Computed values

Within HSE06 hybrid DFT, a regular Si-Si bond with added H and OH near the interface of SiO2 on Si0.75Ge0.25(001) strained to Si (1.6 Å into the Si0.75Ge0.25 from interface 1) (remark: one site in one model; a lower structure may be missing; its depth differs with its charge; not checked against measurements) is found to have a binding energy (positive if bound) relative to a free H atom and a free OH radical (charge +2 before and after) of 6.09 eV, a binding energy (positive if bound) relative to a free H atom and a free OH radical (charge +1 before and after) of 5.81 eV, a binding energy (positive if bound) relative to a free H atom and a free OH radical (charge 0 before and after) of 5.30 eV, a binding energy (positive if bound) relative to a free H atom and a free OH radical (Fermi level at the VBM of Si0.75Ge0.25) of 5.30 eV, a binding energy (positive if bound) relative to a free H atom and a free OH radical (Fermi level at mid-gap of Si0.75Ge0.25) of 5.30 eV and a binding energy (positive if bound) relative to a free H atom and a free OH radical (Fermi level at the CBM of Si0.75Ge0.25) of 5.30 eV.

an O vacancy with added H and OH near the interface of GeO2 on Ge(001) (at a depth of 0.4 Å in amorphous GeO2 from interface 1) was studied in r2SCAN meta-GGA (remark: one site in one model; a lower structure may be missing; not checked against measurements), where its binding energy (positive if bound) relative to a free H atom and a free OH radical (charge +2 before and after) equals 6.53 eV, its binding energy (positive if bound) relative to a free H atom and a free OH radical (charge +1 before and after) equals 5.57 eV, its binding energy (positive if bound) relative to a free H atom and a free OH radical (charge 0 before and after) equals 6.24 eV, its binding energy (positive if bound) relative to a free H atom and a free OH radical (Fermi level at the VBM of Ge) equals 6.24 eV, its binding energy (positive if bound) relative to a free H atom and a free OH radical (Fermi level at mid-gap of Ge) equals 6.24 eV and its binding energy (positive if bound) relative to a free H atom and a free OH radical (Fermi level at the CBM of Ge) equals 6.24 eV.

an O vacancy with added H and OH near the interface of Si4O5N2 on Si(001) (0.3 Å into the amorphous Si4O5N2 from interface 1) was studied in HISS (remark: one site in one model; a lower structure may be missing; its depth differs with its charge; not checked against measurements), where its binding energy (positive if bound) relative to a free H atom and a free OH radical (charge 0 before and after) equals 6.98 eV, its binding energy (positive if bound) relative to a free H atom and a free OH radical (Fermi level at the VBM of Si) equals 6.98 eV, its binding energy (positive if bound) relative to a free H atom and a free OH radical (Fermi level at mid-gap of Si) equals 6.98 eV and its binding energy (positive if bound) relative to a free H atom and a free OH radical (Fermi level at the CBM of Si) equals 6.98 eV.